Calculated properties

According to DFT-HSE06, Au2SbAsTe2 (space group P21) has a calculated direct gap E_g^dir of 0.81 eV.

According to DFT-HSE06, BaY3(O2)F9 (space group P-6m2) has a calculated direct gap E_g^dir of 6.69 eV.

At the HSE06+D3 level, CdI2-type germanium disulphide shows a calculated direct gap E_g^dir of 2.11 eV, a density ρ of 4.04 g/cc and an energy relative to competing phases of 93 meV atom⁻¹. Measurements on GeS2 (orthorhombic, Fdd2) find a density of 2.94 g/cm³ (287 K).

At the DFT-HSE06 level, alpha-manganous sulfide shows a calculated direct gap E_g^dir of 3.42 eV.

At the DFT-HSE06 level, barium tetraborate (space group Pmn21) shows a calculated direct gap E_g^dir of 9.10 eV.

According to DFT-HSE06, SnF3 (space group R-3) has a calculated direct gap E_g^dir of 5.94 eV and a calculated E_gap with SO coupling of 5.42 eV.

According to DFT-HSE06, Sn2OF2 (space group C2/m) has a calculated direct gap E_g^dir of 3.71 eV, a density ρ of 4.80 g/cc and an energy relative to competing phases of 9 meV atom⁻¹. Experimentally, it has a density of 5.11 g/cm³ (single crystal, measured density).

According to r2SCAN+U, Ta3V5O20 (tantalum vanadium oxide) (space group P1) has a calculated direct gap E_g^dir of 2.10 eV.

At the DFT-HSE06 level, iridium monoboride (space group F-43m) shows a calculated direct gap E_g^dir of 0.47 eV, a density ρ of 13.23 g/cc and an energy relative to competing phases of 363 meV atom⁻¹.

At the r2SCAN+U level, ZnNi3F8 (zinc nickel fluoride) (space group R-3) shows a calculated direct gap E_g^dir of 4.71 eV.

At the r2SCANh level, strontium carbodiimide (space group Pnnm) shows a calculated direct gap E_g^dir of 5.13 eV, a calculated E_gap with SO coupling of 4.48 eV, a density ρ of 3.15 g/cc and an energy relative to competing phases of -418 meV atom⁻¹.

At the DFT-HSE06 level, Sr2HfSe4 (strontium hafnium selenide) (space group Pbam) shows a calculated direct gap E_g^dir of 1.82 eV.

According to DFT-HSE06, Ca2(O2)F2 (space group C2/m) has a calculated direct gap E_g^dir of 4.90 eV.

According to DFT-r2SCAN, zinc nitride fluoride (space group Pna21) has a calculated direct gap E_g^dir of 2.03 eV.

According to DFT-HSE06, zinc fluorogermanate (space group R-3) has a calculated direct gap E_g^dir of 7.27 eV and a calculated E_gap with SO coupling of 7.22 eV.

According to r2SCAN+U, Ni2F5 (nickel fluoride) (space group C2/c) has a calculated direct gap E_g^dir of 0.59 eV.